First-principles data

Hg<sub>3</sub>Zn<sub>4</sub>Te<sub>7</sub> (Cm) | SevenNet-l3i5 (machine-learned potential) | formation energy -0.3 eV per atom